{"formula": "Mg2CdTe3", "sg": "P4_2/mmc", "xc": "r2SCAN+rVV10", "energy of formation [eV per atom]": -0.71}
{"formula": "CuCd2MnS4", "sg": "I-42m", "xc": "DFT-r2SCAN", "energy of formation [eV per atom]": -0.70}
{"formula": "magnesium chloride", "sg": "I-42d", "experiment": "MgCl2 (hexagonal, R-3m): formation enthalpy -641.3 kJ/mol (298 K)", "xc": "r2SCAN+rVV10", "energy of formation [eV per atom]": -2.10}
{"formula": "MnThU3N8", "sg": "I4mm", "xc": "DFT-r2SCAN", "energy of formation [eV per atom]": -1.46}
{"formula": "Sr8Sb5Br", "sg": "I-4", "xc": "r2SCAN+rVV10", "energy of formation [eV per atom]": -1.42}
{"formula": "NaLiGd2Mg2Si2O8F4", "sg": "I4_1/acd", "xc": "DFT-r2SCAN", "energy of formation [eV per atom]": -3.40}
{"formula": "marcasite-type ruthenium diphosphide", "xc": "DFT-r2SCAN", "energy of formation [eV per atom]": -0.69}
{"formula": "Mo7Se8", "sg": "P3_1", "xc": "DFT-r2SCAN", "energy of formation [eV per atom]": -0.53}